r²SCAN run on trigonal AgHg [P-3m1, No. 164] finished: calculated electronic band gap = 0.00 eV
r2SCAN+rVV10 run on CuBeBr3 [C222] finished: formation energy from the elements = -0.80 eV per atom
GGA-PBEsol run on ⅓ H + ⅓ OH + ⅓ SH on Si(111) finished: grafting energy = -0.341 eV per site
r2SCAN+rVV10 run on cubic Pd3In3Ga4 [Im-3m, No. 229] finished: V/N = 18.5 Å^3/atom
VASP (PBEsol) run on ZnTe doped to 10^17.5 cm⁻³ with nitrogen, grown at 500 °C in 10^−1 bar of hydrogen with the anion chemical potential a fraction 0 of the way from the anion-poor to the anion-rich limit, and subsequently annealed at 450 °C (remark: an upper limit) finished: log₁₀(compensating charge density/cm⁻³) = 12
r²SCAN run on tetragonal TaO(AsO4) [P4/n, No. 85] finished: optical dielectric constant calculated with r2SCAN = 4.02
r²SCAN run on orthorhombic MgHgSb [Pnma, No. 62], spin polarization neglected finished: crystal density = 7.47 g/cm3, cohesion energy = 1.73 eV per atom, DOS(E_F) = 0.35 per eV per atom
GGA-PBEsol run on hexagonal Be4WO7 [P63mc, No. 186] finished: magnetic moment = 0.00 μB/atom